DFT results

With r²SCAN+SOC, we obtain for tetragonal Ag₈In intermetallic (I4/mmm) a density of states within about 0.2 eV of the Fermi level of 0.261 states/eV per atom.